cubic intermetallic Mn2CoIn (F-43m), Ni substitutional on Co (NiCo), substitution level 1/8 by PBEsol (remark: doubtful) -> DOS within ~0.4 eV of EF 0.746 states/eV per atom, spin polarisation near the Fermi level 11.83 %, total spin magnetic moment of the cell 14.02 Bohr magnetons, maximum spin magnetic moment on a single atom 3.157 Bohr magnetons
rhombohedral ordered MgW0.5Mo0.5O3 (R3) by PBEsol -> DOS within ~0.4 eV of EF 0.399 states/eV per atom, spin polarisation near the Fermi level -28.53 %, maximum spin magnetic moment on a single atom 1.309 Bohr magnetons
NbWTe4 (P-3m1) by HSE06 -> DOS within ~0.4 eV of EF 0.371 states/eV per atom
monoclinic intermetallic Ga8Al3 (C2/m), neutral Ga monovacancy (VGa) (site 2 of 4), 44 atoms per supercell by PBEsol -> DOS within ~0.4 eV of EF 0.384 states/eV per atom
Hf4FePt (P4/mcc), Ni substituting for Fe, 1 in 4 by r2SCAN -> DOS within ~0.4 eV of EF 0.987 states/eV per atom
tetragonal titanium monoaluminide (TiAl) (I41/amd), neutral Ti monovacancy (VTi), 36 atoms per supercell by MGGAC -> DOS within ~0.4 eV of EF 0.648 states/eV per atom
HfTiN2 (R3m) by r²SCAN+SOC -> DOS within ~0.4 eV of EF 0.367 states/eV per atom
tetragonal intermetallic TiNb8 (I4/mmm), Ta substitutional on Nb (TaNb) (next to 6 Nb and 2 Ti), substitution level 1/24 by r²SCAN+D3(BJ) -> DOS within ~0.4 eV of EF 1.383 states/eV per atom
tetragonal intermetallic Y2PdAg (P4/mmm), neutral Pd on the Y site (PdY), 32 atoms per supercell by r2SCAN -> DOS within ~0.4 eV of EF 0.634 states/eV per atom
rhombohedral Hf6CN5 (R-3), As substitutional on N (AsN) (site 1 of 3), substitution level 1/20 by PBEsol -> DOS within ~0.4 eV of EF 0.231 states/eV per atom
rhombohedral intermetallic Au5Sn (R32), Sb substitutional on Au (SbAu) (next to 9 Au and 3 Sn), substitution level 1/20 by HSE06 (remark: doubtful) -> DOS within ~0.4 eV of EF 0.227 states/eV per atom
trigonal intermetallic In7Sn2 (P-31m), neutral In monovacancy (VIn) (next to 6 In and 6 Sn), 27 atoms per supercell by r2SCAN -> DOS within ~0.4 eV of EF 0.464 states/eV per atom
V5Se2S2 (C2/m), neutral S-on-Se antisite, 27-atom cell by r²SCAN+rVV10+SOC -> DOS within ~0.4 eV of EF 0.650 states/eV per atom
D022 NbPd3 (I4/mmm), Sn substitutional on Pd (SnPd) (site 1 of 2), substitution level 1/27 by HSE06 -> DOS within ~0.4 eV of EF 0.372 states/eV per atom
tetragonal intermetallic ScPd2Ni (P4/mmm), Cu substitutional on Ni (CuNi), Cu doping level: 12.5% by HSE12s -> DOS within ~0.4 eV of EF 0.245 states/eV per atom, spin polarisation near the Fermi level -29.25 %, maximum spin magnetic moment on a single atom 1.250 Bohr magnetons
Ba2IrO4 (I4/mmm) by HSE06 -> DOS within ~0.4 eV of EF 0.378 states/eV per atom
rhombohedral ordered Ta1.5Nb1.5Pt (R32) by PBEsol -> DOS within ~0.4 eV of EF 1.014 states/eV per atom
orthorhombic intermetallic Mg5Zn2In (Fmmm), neutral interstitial O (O(i)), 32 atoms per supercell by PBEsol -> DOS within ~0.4 eV of EF 0.373 states/eV per atom
NaCl-type ThGe by PBEsol -> DOS within ~0.4 eV of EF 0.396 states/eV per atom
tetragonal intermetallic PtPd8 (I4/mmm), neutral interstitial B (B(i)), 27 atoms per supercell by r2SCAN -> DOS within ~0.4 eV of EF 1.488 states/eV per atom
tetragonal intermetallic Pd3Al (P4/mbm), neutral Al monovacancy (VAl), 32 atoms per supercell by PBEsol -> DOS within ~0.4 eV of EF 0.750 states/eV per atom
tetragonal Ca2PtAuN (calcium platinum gold nitride) (P4/mmm), S substitutional on N (SN), substitution level 1/8 by HSE03 -> DOS within ~0.4 eV of EF 0.350 states/eV per atom
hexagonal intermetallic VIr3 (P63/mmc) by LDA -> DOS within ~0.4 eV of EF 0.509 states/eV per atom
tetragonal intermetallic TiVCrMn (P4mm), W substitutional on Mn (W(Mn)), substitution level 1/8 by OFR2 -> DOS within ~0.4 eV of EF 1.191 states/eV per atom